DFT results

Calculations on cubic Fe6AlCd intermetallic (Pm-3) ((1,1) superlattice) with PBEsol+DMFT yield a largest lasting moment of a d shell in the paramagnet of 1.704 μB, a largest instantaneous moment of a d shell of 2.298 μB and a mass enhancement of the quasiparticles of 4.076.
With PBEsol+DMFT, we obtain for L10 CoNi ((1,1) superlattice) a largest lasting moment of a d shell in the paramagnet of 1.025 μB, a largest instantaneous moment of a d shell of 1.670 μB and a mass enhancement of the quasiparticles of 2.433.
Calculations on cubic Ni6MnBi intermetallic (Fm-3m) ((1,1) superlattice) with PBEsol+DMFT yield a largest lasting moment of a d shell in the paramagnet of 3.698 μB and a largest instantaneous moment of a d shell of 3.824 μB.
With PBEsol+DMFT, we obtain for CaMnSbH (P4/nmm) (remark: not the ground state) a largest lasting moment of a d shell in the paramagnet of 2.994 μB and a largest instantaneous moment of a d shell of 3.280 μB.
With PBEsol+DMFT, we obtain for ScNiGa (Imma) a largest lasting moment of a d shell in the paramagnet of 0.048 μB, a largest instantaneous moment of a d shell of 1.020 μB and a mass enhancement of the quasiparticles of 1.114.
With PBEsol+DMFT, we obtain for orthorhombic TaTiCo2 intermetallic (Pmmm) ((3,3) superlattice) a largest lasting moment of a d shell in the paramagnet of 0.513 μB, a largest instantaneous moment of a d shell of 1.619 μB and a mass enhancement of the quasiparticles of 1.619.
Calculations on tetragonal TiCd intermetallic (P4/nmm) with PBEsol+DMFT yield a largest lasting moment of a d shell in the paramagnet of 0.117 μB, a largest instantaneous moment of a d shell of 1.704 μB and a mass enhancement of the quasiparticles of 1.208.
With PBEsol+DMFT, we obtain for L12 Ni3Sn a largest lasting moment of a d shell in the paramagnet of 0.089 μB, a largest instantaneous moment of a d shell of 0.984 μB and a mass enhancement of the quasiparticles of 1.600.